Simulation summary

Q: What does optB88-vdW give for PtIr₂Cu₃ (P6̄m2) ((0001)-plane biaxial strain: +2.25%) (remark: doubtful)?
A: The E(ε) − E(0) is 18.39 meV per atom.

Q: What does vdW-DF3-opt1 give for InGa₂AsSb₂ (Cm)?
A: The computed energy gap is 0.00 eV.

Q: What does DFT-PBEsol give for Sc2InAl2N5 (I4mm)?
A: The minimum optical phonon frequency ω_min at the Γ point (imaginary modes negative) is 90.24 1/cm.

Task: estimate the PET-OMat-S (machine-learned potential) result for ScNb₂Mg (P4/mmm).
Answer: c44 54.90 GPa and VRH Poisson's ratio 0.387

Q: What does MS1 give for Rb3AuI2 (I4/mmm) (remark: doubtful)?
A: The harmonic average of the effective mass of holes over crystal directions is 2.280 m₀.

Q: What does TPSS give for Au₂In₃Ag (R3m)?
A: The N(E) within ~0.2 eV of EF is 0.332 states/eV per atom.

Task: estimate the DFT-PBEsol result for MgScIrNi (F4̄3m).
Answer: volume per atom 15.0 Å³ per atom

Task: estimate the DFT-PBEsol result for CoMo₃ (Immm).
Answer: net magnetic moment μ 0.31 Bohr magnetons per atom